KIrTe2 (space group R-3m, #166), element: Te
functional: r2SCAN+rVV10, harmonic
single-axis r.m.s. atomic displacement √⟨u²⟩ of Te at T = 298 K (r2SCAN with van der Waals correction): 0.087 angstrom